the reaction SiF3(NH3)(g) + e⁻ → SiF2(NH3)(g) + F⁻(g) was studied in B2GP-PLYP-D3(BJ)//ωB97X-D3(BJ) (remark: not checked against measurements), where its 0 K thermochemical threshold energy equals 0.93 eV.

an isolated pair of neutral O and Na atoms (lowest electronic state found, relative to the separate atoms) was studied in scalar-relativistic ωB97M-V (remark: not checked against measurements), where its energy relative to the separated atoms at R = 0.07 Å equals 11405.8 eV, its energy relative to the separated atoms at R = 0.1 Å equals 6770.4 eV, its energy relative to the separated atoms at R = 0.125 Å equals 4748.4 eV, its energy relative to the separated atoms at R = 0.15 Å equals 3498.7 eV, its energy relative to the separated atoms at R = 0.2 Å equals 2115.5 eV and its energy relative to the separated atoms at R = 0.25 Å equals 1388.6 eV.

the gas-phase dissociation MoPhCl5⁻ → MoPhCl4 + Cl⁻ was studied in ωB97M-V//ωB97X-D3(BJ) (remark: not checked against measurements; far from the other functionals), where its dissociation energy (T = 0 K) equals 1.98 eV.

vacancy-compensated Al-doped Pca2₁ Hf0.5Zr0.5O2, Al on 6.25% of cation sites and vacancies on 1.56% of O sites ((111) film, 0% epitaxial strain, one Hf15Zr15Al2O63 SQS supercell) was studied in r2SCAN (remark: not checked against measurements), where its direction-averaged clamped-strain static permittivity equals 25.8, its static relative permittivity ε_r along the film normal at constant strain equals 26.6, its average ion-clamped dielectric constant ε_∞ equals 4.76, its static dielectric constant along the long a axis at fixed strain equals 20.4, its clamped static relative permittivity along b equals 26.8 and its polar-axis (c) static dielectric constant, strain-clamped equals 30.1.

Within r2SCAN, amorphous gallium zinc oxide (Ga:Zn = 2:1) with self-trapped holes forming a peroxide defect of charge +2 (localized within a few Å of an O site at the valence band maximum, originally coordinated by one Ga (1.82 Å) and two Zn (1.90, 1.94 Å)) (remark: a learned potential made the glass; not checked against measurements, and a related check on crystals missed; a single hole may be bound too weakly; one site in one model; a lower form of another sort isn't counted) is found to have a (+/2+) CTL below the CBM of 1.63 eV and a (+/2+) CTL above the VBM of 0.41 eV.

the gas-phase reaction SiF3(NiPr2) → SiHF3 + iPrN=CMe2 was studied in ωB97M(2)//PBE0-D3(BJ) (remark: not checked against measurements), where its reaction enthalpy at 298 K equals 141.6 kJ/mol.

Within PBE0-D3(BJ)//ωB97X-D3(BJ), the gas-phase dissociative electron attachment e⁻ + SnH2Cl2 → SnH2Cl + Cl⁻ (remark: not checked against measurements) is found to have a 0 K thermochemical threshold energy of 0.33 eV.

Within r2SCAN + defect scattering theory, antisite Au on the Al sublattice in AlAu (P21/m) (the 2e Al site whose nearest neighbor is Au at 2.61 Å, cell with β = 92°) (remark: not checked against measurements) is found to have a Δρ_0,avg/c in the dilute limit of 8.87 μΩ cm per at.%, a dρ_0,a/dc (c → 0) of 14.3 μΩ cm per at.%, a residual resistivity increase per at.% of defects along [010], dilute limit of 7.60 μΩ cm per at.% and a residual resistivity increase per at.% of defects along [001], dilute limit of 4.70 μΩ cm per at.%.

Al at the (10-11)[1-210] symmetric tilt grain boundary in hcp Ru (substituting for Ru 2.3 Å from the boundary plane, one solute atom per 0.66 nm²) was studied in r2SCAN (remark: this method missed its lab check), where its segregation energy ΔE_seg from a bulk Ru substitutional site (negative if bound) equals -0.14 eV.

Within rev-vdW-DF2//r2SCAN+rVV10, the reaction MoCl5 → MoCl4* + Cl* at a full inhibitor layer of bis(dimethylamino)dimethylsilane (bound by SiMe2(NMe2)2 + H* → SiC4H12N* + C2H7N; 2.3 per nm²), less one molecule per cell, on hydroxylated monoclinic ZrO2(-111), with 4.5 bridging OH per nm² (1.33 nm² cell) (remark: not checked against measurements; from a constrained structure, not a true saddle) is found to have a transition-state energy referenced to the reactants at infinite separation of -2.30 eV, an energy barrier with respect to the adsorbed state of 0.78 eV and a shift of the transition-state energy by the inhibitor, inhibited less uninhibited surface, each at its best site of 0.18 eV.

Nb3B4 (Immm) (r2SCAN-relaxed structure, a < b < c) was studied in r2SCAN, where its resistivity–mean free path product for transport along a, constant-λ approximation equals 8.76 ×10⁻¹⁶ Ω m², its ρλ along the b axis at constant λ equals 10.9 ×10⁻¹⁶ Ω m², its product of bulk resistivity and electron mean free path for current along c, with constant mean free path equals 12.5 ×10⁻¹⁶ Ω m² and its resistivity-mean free path product ρλ in the constant-λ approximation (from the orientationally averaged conductivity) equals 10.5 ×10⁻¹⁶ Ω m².

Within r2SCAN ΔSCF on r2SCAN+rVV10 geometries, a Hf atom (in Br3Hf; bonded to 3 Br, and to Si of the surface) of the adsorbed product of the step Si-H* + HfBr4 → Si-HfBr3* + HBr on Si(100)-(2×1) with two H atoms per dimer, one at each end (adsorbate coverage of 0.85 per nm²) (remark: not checked against measurements; the product may have lower forms; less sure for a transition metal in a compound) is found to have an initial-state contribution to the Hf 4f7/2 core-level shift relative to Hf bonded to 4 Br in gas-phase HfBr4 of -0.41 eV.

AlN (wurtzite), Y content 16.7% of cation sites ((0001) film, 0% epitaxial strain, one Al40Y8N48 SQS supercell) was studied in HSE06 on r2SCAN+rVV10 geometries (remark: this method missed its lab check), where its calculated band gap E_g (counting any defect levels) equals 4.65 eV.

the third TS of OH⁻-induced Si–N bond scission in aqueous Si(NH2)2(OH)-NHSiH3 (a molecular model of silicon nitride) (3 further explicit waters, etchant at 1 mol/L, associative path; at this point: Si-N breaks) was studied in B3LYP-D4/C-PCM, where its distance between the central Si and the leaving N equals 2.461 Å and its modulus of the imaginary frequency ω_i equals 140 cm⁻¹.

Within r2SCAN+rVV10, a Cl atom (bonded to Si of the surface) of reacted MoOCl4 (split into Cl3MoO (on O) and Cl (on Si)) on amorphous SiO2 with 4.1 F per nm² (coverage 0.69 per nm²) (remark: one small patch, and a learned potential made the glass; the surface is metastable, as it has a lower form; other products may be lower) is found to have a Cl–Si bond length to the surface of 2.04 Å and a z − z(top heavy atom of the adsorbate-free surface) of -1.7 Å.

An In atom (bonded to 5 O at 2.03 to 2.32 Å) in amorphous In-Ga-Zn-O (In:Ga:Zn = 3:1:2) (melt-quench model no. 6, without defects) was studied in LAK on r2SCAN geometries (remark: such values missed their lab check, which had only other elements; a learned potential made the glass), where its ¹¹⁵In NMR quadrupolar coupling parameter C_Q equals -113 MHz.

Within ωB97X-D3(BJ), gaseous Ga(OAc)3⁺ (doublet, rearranged, cation of: tris(acetato)gallium) is found to have a Hirshfeld charge on Ga of 0.68 e and a Hirshfeld ρ_s(Ga) of 0.00.

W-for-Si substitution at the (011) twin boundary of C54-TiSi2 (solute density 0.88 per nm², axis labels chosen so that a < b < c) was studied in LAK + Landauer transport (remark: the same calculation in r2SCAN missed its lab check on pure metals' clean boundaries; may not be converged), where its excess specific resistance relative to the clean boundary equals 0.228 fΩ m², its specific resistance (resistance × area) equals 1.04 fΩ m², its mean electron reflectance equals 39.1 % and its Landauer–Büttiker conductance per unit area equals 0.3749 ×10¹⁵ S/m².

O at the asymmetric 35.4° grain boundary (1 -4 1)/(-11 -4 5) (Σ27) in fcc Cu (lowest-energy decoration found, 9.83 solute atoms per nm²) was studied in PBEsol (remark: not checked against measurements; the solute changed the boundary's structure; a lower structure may exist), where its mean E_seg per solute from the lowest-energy site in bulk Cu, negative if bound equals -1.32 eV.

substitutional N on the O site in amorphous In-Ga-O (In:Ga = 1:1) (first shell of the O site before the defect is introduced: Ga at 1.83 Å, In at 2.09 and 2.10 Å) was studied in HSE06 (remark: a learned potential made the glass; not checked against measurements, and a related check on crystals missed; a single hole may be bound too weakly; one site in one model), where its (-/0) CTL below the CBM equals 0.40 eV and its (-/0) CTL above the VBM equals 2.10 eV.

gaseous Rh(O)H2 (name: dihydridooxorhodium) was studied in ωB97M-V without VV10//ωB97X-D3(BJ), where its net dipole moment equals 2.95 D.

a short-circuited TiB2(0001)/Al0.67Sc0.33N(0001)/TiB2(0001) capacitor with a wurtzite film and Ti-terminated electrodes (film thickness: 8 cation planes, alloy order: zigzag minority-cation chains, electrodes: AlB2-type TiB2 strained to the film, interfaces: abrupt, single domain) was studied in r2SCAN+rVV10 (remark: not checked against measurements), where its lower principal misfit strain in the electrode fitted to the film (+ tensile, − compressive) equals -6.8 % and its highest eigenvalue of the in-plane strain tensor of the electrode matched to the film (tension positive) equals -6.3 %.

Within rev-vdW-DF2, adsorbed Rh(CF3C(O)CC(CF3)O)(CO)2 on the (211) surface of rhodium (remark: this method missed its lab check) is found to have a formation energy referenced to solid Rh and gas-phase CH4, H2O, HF and H2 of 10.60 eV.

The reaction 1/2 N2(g) → N(surface) on N-adsorbed Ge(100) (θ = 1.6 N/nm², clean starting surface: p(2×2), buckled dimers) (1.28 nm² surface cell) was studied in HSE06//r2SCAN+rVV10 (remark: r2SCAN+rVV10 missed its lab check on metals; a rebuilt layer, which a real surface needn't reach), where its mean ΔE_rxn from zero up to this coverage equals 0.43 eV.